Task: estimate the r2SCAN+rVV10 result for Ba6As2PN in P21/c.
Answer: elastic stiffness C44 17.8 GPa, elastic stiffness C55 12.4 GPa, elastic stiffness C66 14.8 GPa, elastic stiffness C15 1.3 GPa, elastic stiffness C25 3.5 GPa and elastic stiffness C35 -4.6 GPa

Task: estimate the r²SCAN result for FeNiPd in I4mm.
Answer: volume-normalised absorption cross-section of a small spherical particle in water over 400–700 nm 15 μm²/μm³ and volume-normalised absorption cross-section of a small spherical particle in water over 700–1350 nm 3.7 μm²/μm³

Q: What does r²SCAN give for Ba2IrPtSn4 in Amm2?
A: The Fermi-level density of states is 0.41 per eV per atom.

Q: What does r2SCAN shifted to the HSE06 gap give for GaBF4 in I-42m?
A: The direct absorption onset at α = 1 μm⁻¹ is 6.23 eV, the calculated absorption threshold measured from the band-gap energy is 0.18 eV, the direct absorption onset at α = 10 μm⁻¹ is 6.28 eV, the α_dir(589 nm) is 0.00 per μm and the theoretical maximum power conversion efficiency of a 0.5 μm thick solar cell from direct absorption is 0.0 %.

Q: What does r2SCAN+U give for NH4NaMnP2O7·3H2O in Cc?
A: The net magnetization is 0.0 μB/atom.

Task: estimate the r²SCAN result for LaAu3In4 in P4/mmm.
Answer: indium 5s occupation number per atom 1.2, occupied In 5s band center relative to the Fermi level -5.77 eV, indium 5p occupation number per atom 2.1 and occupied In 5p band center relative to the Fermi level -3.43 eV

Task: estimate the r²SCAN result for CaZnGe in Pnma.
Answer: avg. Bader charge (Ca) 1.36 e, avg. Bader charge (Zn) -0.05 e and avg. Bader charge (Ge) -1.31 e

Task: estimate the r²SCAN result for Ca13Ir2 in P-1.
Answer: Ca 3d projected DOS at the Fermi level (states/eV per Ca atom) 0.56 and Ir 5d projected DOS at the Fermi level (states/eV per Ir atom) 0.098

Task: estimate the r²SCAN result for SrScMg2 in P4/mmm.
Answer: cell volume per atom 29 Å³ per atom

Task: estimate the r²SCAN result for TlBi(SO4)2 in R-3.
Answer: thallium 6s occupation number per atom 2.0, DOS-weighted average of E − E_VBM over occupied Tl 6s states -1.94 eV, thallium 6p occupation number per atom 0.4, DOS-weighted average of E − E_VBM over occupied Tl 6p states -3.49 eV, bismuth 6s occupation number per atom 1.9 and DOS-weighted average of E − E_VBM over occupied Bi 6s states -8.22 eV

Task: estimate the r²SCAN result for TaMo3 in Cmmm.
Answer: volume-normalised absorption cross-section of a small spherical particle in water over 400–700 nm 10 μm²/μm³ and volume-normalised absorption cross-section of a small spherical particle in water over 700–1350 nm 3.9 μm²/μm³

Q: What does r²SCAN give for CaCuAl2 in Cmcm?
A: The cell volume per atom is 19 Å³ per atom.

Q: What does r²SCAN give for Mg6Ir5In in Cmmm?
A: The worst-axis resistivity scaling figure of merit ρ_0 × λ is 22.2 ×10⁻¹⁶ Ω m².

Q: What does r²SCAN give for KScS2 in R-3m?
A: The size of the Sc NMR quadrupolar coupling C_Q is 2.98 MHz, the highest ν_NQR(Sc) is 0.638 MHz, the electric field gradient (EFG) V_zz at sulfur nuclei is -0.45 ×10²¹ V/m², the S-site field-gradient asymmetry parameter is 0.00, the size of the S NMR quadrupolar coupling C_Q is 0.748 MHz and the highest ν_NQR(S) is 0.374 MHz.

Task: estimate the r2SCAN+rVV10 result for C6O10N10F2 in P21/c.
Answer: average atomic basin volume of carbon from Bader analysis 6.1 Å³, average atomic basin volume of oxygen from Bader analysis 15.5 Å³, average atomic basin volume of nitrogen from Bader analysis 11.0 Å³ and average atomic basin volume of fluorine from Bader analysis 13.6 Å³

Task: estimate the r2SCAN shifted to the HSE06 gap result for Na3PbF6 in R3.
Answer: refractive index in the long-wavelength limit 1.65, ion-clamped dielectric constant 2.74, refractive index n (λ = 589 nm) 1.38, long-wavelength birefringence 0.086, 589 nm birefringence 0.187 and direct absorption onset at α = 1 μm⁻¹ 1.57 eV